Computed values

Crystal  Space group  Case  Functional  Calculated E$_{gap}$ [eV]  experiment
monoclinic NaLi$_2$TaSSe$_3$  Cm, no. 8  -  HSE06  3.61  -
rhombohedral Hg$_4$BeSeTe$_4$  R3m, no. 160  -  B3LYP  0.32  -
NiV2O6  C2/m  -  LC-ωPBE  8.44  -
monoclinic MgCdZnS$_3$  Cm, no. 8  -  HSE06  3.11  -
rhombohedral In$_2$Al$_3$P$_2$Sb$_3$  R3m, no. 160  at 1 GPa  CAM-B3LYP  2.97  -
tetragonal GeS$_2$  P4$_2$/nmc, no. 137  -  HSE06+D3(BJ)  2.38  GeS2 (phase not stated): band gap 3.4 eV
orthorhombic W$_5$Mo  Cmmm, no. 65  -  AM05  0.00  -
tetragonal HfNb$_2$Mo  P4/mmm, no. 123  +3% shear strain between [001] and [100]  LAK  0.00  -